DFT results

B4 ZnO, Si–Sn complex (Si_Zn–Sn_Zn), charge +2, Cs symmetry, local vibrational mode: the 3rd highest of 6 / PBEsol at r2SCAN's lattice (remark: its lab check passed, but had no case like this) / wave number within the harmonic approximation 794 cm^-1
β-Si3N4(0001) with NH2 and NH coverages of 6.0 and 6.0 nm⁻², band of the antisymmetric Si-N stretch of NH2 bonded to two Si (one mode per cell) at the reacting site before the step N-MoF5* + NH3 → N-MoF4(NH2)* + HF (earlier: MoF6 binds at N-H and loses F as HF; one surface proton had also moved), cell area 1.5 nm² / rev-vdW-DF2 (remark: such values missed their lab check in r2SCAN+rVV10; less sure, as it couples to atoms that were held) / wave number (harmonic) 715 cm^-1
α-cristobalite SiO2(101) surface with 4.9 single silanol groups per nm², band of the O-H stretch of OH bonded to Si (one mode per cell) at the reacting site after the step O-HfCl3* + H2 → O-HfHCl2* + HCl (earlier: HfCl4 binds at O-H and loses Cl as HCl), cell area 1.6 nm² / r2SCAN+rVV10 (remark: such values missed their lab check in r2SCAN+rVV10; the product may have lower forms) / wave number (harmonic) 3793 cm^-1 / Morse estimate of the anharmonic vibrational wave number 3605 cm^-1 / harmonic vibrational frequency upon H-to-D isotopic substitution 2763 cm^-1
Ir(111) (clean), band of the bend of IrH bonded to 9 Ir (the higher in wavenumber of 2 such; one mode per cell) at the reacting site before the step Et* + H* → C2H6 (earlier: C2H6 dissociates at a bond to H), cell area 1.0 nm² / GGA-PBEsol (remark: such values missed their lab check in r2SCAN+rVV10) / wave number (harmonic) 423 cm^-1
GaN(10-10), with one NH2 on each top Ga and one H on each top N, band of the symmetric N-H stretch of weakly hydrogen-bonded NH2 bonded to Ga (4 modes per cell) at the reacting site before the step N-H* + HfCl4 → N-HfCl3* + HCl, 1.0 nm² cell / GGA-PBEsol / intensity-weighted ⟨ν̃_harm⟩ 3270 cm^-1
AlN(10-10) with all Al on-top sites singly occupied by NH2 and all N on-top sites by H, band of the Al-N stretch of NH2 bonded to Al and Hf (one mode per cell) at the reacting site before the step N-H* + N-Hf(NH2)3* → (N)2Hf(NH2)2* + NH3 (earlier: HfCl4 binds at N-H and loses Cl as HCl, then NH3 replaces the grafted group's Cl with NH2, releasing HCl (three times)), cell area 0.9 nm² / r2SCAN+rVV10 / wave number (harmonic) 679 cm^-1
zinc blende SiGe in F-43m, Ga–P complex (Ga_Si–P_Ge), an ordered alloy, charge 0, C3v symmetry, local vibrational mode: the highest of 4, 2-fold degenerate / PBEsol at r2SCAN's lattice / harmonic wavenumber for a supercell of 64 lattice sites with single-k-point sampling 423 cm^-1
cubic Y2O3, H–H complex (H_i–H_i), charge 0, C1 symmetry, local vibrational mode: the 5th highest of 6, a bend or wag of H across its bond to O / r²SCAN (remark: the structure may be metastable in r2SCAN) / wave number within the harmonic approximation 928 cm^-1 / ω_harm (H → D at both defect H sites) 680 cm^-1
zinc blende InP in F-43m, Mg–P complex (Mg_In–P_In), charge -1, C1 symmetry, local vibrational mode: the 14th highest of 14 found about its light atoms, in a phonon gap / r²SCAN (remark: its lab check passed, but had no case like this; further local modes may be missing) / wave number within the harmonic approximation 200 cm^-1 / harmonic vibrational wavenumber after ²⁴Mg → ²⁶Mg substitution of the defect Mg atom 198 cm^-1
2H-WSe2 in P63/mmc, O on Se's site next to a vacancy of Se, 2H polytype, at the measured lattice, charge -1, Cs but nearly C3v symmetry, local vibrational mode: the 3rd highest of 3 / r²SCAN / wave number within the harmonic approximation 478 cm^-1 / ω_harm (¹⁶O→¹⁸O at defect O) 452 cm^-1
a-InGaZnO4 terminated by OH at an areal density of 6.9 nm⁻², band of the bend of OH bonded to Ga and In (the 3rd highest in wavenumber of 4 such; one mode per cell) at the reacting site before the step O-SiH2(NEt2)* + H2O → O-SiH2(OH)* + HNEt2 (earlier: SiH2(NEt2)2 binds at O-H and loses NEt2 as HNEt2), cell area 1.2 nm² / r2SCAN+rVV10 (remark: such values missed their lab check in r2SCAN+rVV10; one small patch, and a learned potential made the glass) / wave number (harmonic) 812 cm^-1 / harmonic vibrational frequency upon H-to-D isotopic substitution 634 cm^-1
α-quartz GeO2 in P3121, P on Ge's site, charge +1, C2 symmetry, local vibrational mode: the highest of 9 / RPBE at r2SCAN's lattice (remark: its lab check passed, but had no case like this) / wave number within the harmonic approximation 1032 cm^-1
2H-MoS2 in P6_3/mmc, N–Re complex (N_S–Re_Mo), 2H polytype, at the measured lattice, charge 0, Cs symmetry, local vibrational mode: the 2nd highest of 4 / RPBE / wave number within the harmonic approximation 545 cm^-1
bare Ru(0001), band of the W-C stretch of C bonded to O and W (2 modes per cell) at the reacting site after the step W(CO)6 → W(CO)5* + CO*, 1.0 nm² cell / rev-vdW-DF2 (remark: such values missed their lab check in r2SCAN+rVV10; the product may have lower forms) / intensity-weighted ⟨ν̃_harm⟩ 391 cm^-1
HfO2 in Pca21, interstitial H next to interstitial H, charge -2, C1 symmetry, local vibrational mode: the 3rd highest of 6 / RPBE at r2SCAN's lattice / harmonic wavenumber for a supercell of 96 lattice sites with single-k-point sampling 1366 cm^-1
bare Mo(110), band of the C-H stretch of CH bonded to two C and three Mo (the lower in wavenumber of 2 such; one mode per cell) at the reacting site after the step Pt(MeCp)Me3 → Pt(MeCp)Me2* + Me*, 1.1 nm² cell / r2SCAN+rVV10 (remark: such values missed their lab check in r2SCAN+rVV10; other bonds also changed, which the equation doesn't show; the product may have lower forms) / wave number (harmonic) 2923 cm^-1 / Morse estimate of the anharmonic vibrational wave number 2780 cm^-1 / harmonic vibrational frequency upon H-to-D isotopic substitution 2151 cm^-1
W(110) (clean), gain peak (mostly the antisymmetric deformation of CH3 bonded to C) in the infrared difference spectrum (after less before, reacting groups only, field normal to the surface, 20 cm-1 line width) of the step EtSH → SEt* + H* (EtSH dissociates at a bond to H), cell area 1.1 nm² / r2SCAN+rVV10 (remark: such values missed their lab check in r2SCAN+rVV10; the product may have lower forms) / wave number (harmonic) 1478 cm^-1
HfZrO4 in Pc, C-for-O substitution, polar orthorhombic phase, Hf and Zr in alternate (001) planes, charge +3, at a 4-fold site of O, C1 symmetry, local vibrational mode: the 2nd highest of 2, an asymmetric O-C-O stretch / RPBE at r2SCAN's lattice (remark: its lab check passed, but had no case like this) / wave number within the harmonic approximation 977 cm^-1
Rh(111) (clean), band of the up-and-down vibration of H bonded to three Rh (one mode per cell) at the reacting site before the step F* + H* → HF (earlier: HF dissociates at a bond to H), cell area 1.0 nm² / GGA-PBEsol (remark: such values missed their lab check in r2SCAN+rVV10) / wave number (harmonic) 1134 cm^-1
Ge(100)-(2×1), with one OH and one H on each dimer, and every OH on the same side of the row, band of the Ge-O stretch of OH bonded to Ge (3 modes per cell) at the reacting site before the step O-H* + Hf(NEtMe)4 → O-Hf(NEtMe)3* + HNEtMe, 1.3 nm² cell / GGA-PBEsol / intensity-weighted ⟨ν̃_harm⟩ 634 cm^-1
zinc blende BAs, Si–H complex (Si_B–H_i), charge 0, C3v symmetry, local vibrational mode: the 2nd highest of 4, a bend or wag of H across its bond to Si, 2-fold degenerate / RPBE at r2SCAN's lattice / harmonic wavenumber for a supercell of 64 lattice sites with single-k-point sampling 1067 cm^-1
Si(100)-(2×1), with one NH2 and one H on each dimer, and every NH2 on the same side of the row, band of the antisymmetric C-H stretch of CH3 bonded to N (the higher in wavenumber of 2 such; 3 modes per cell) at the reacting site after the step N-H* + Hf(NEtMe)4 → N-Hf(NEtMe)3* + HNEtMe, 1.2 nm² cell / rev-vdW-DF2 (remark: the product may have lower forms) / intensity-weighted ⟨ν̃_harm⟩ 2975 cm^-1
α-Al2O3(0001) (hydroxylated, bridging OH: 15.3 nm⁻²), band of the symmetric C-H stretch of CH3 bonded to N (2 modes per cell) at the reacting site before the step O-H* + O-SiMe2(NMe2)* → (O)2SiMe2* + HNMe2 (earlier: SiMe2(NMe2)2 binds at O-H and loses NMe2 as HNMe2), cell area 1.4 nm² / rev-vdW-DF2 (remark: such values missed their lab check in r2SCAN+rVV10) / intensity-weighted ⟨ν̃_harm⟩ 2860 cm^-1
zinc blende CdTe in F-43m, vacancy–H complex (V_Te–H_i), charge +1, C2v symmetry, local vibrational mode: the 3rd highest of 3, a bend or wag of H across its bonds to Cd and Cd / HSE06 at r2SCAN's lattice / harmonic wavenumber for a supercell of 64 lattice sites with single-k-point sampling 492 cm^-1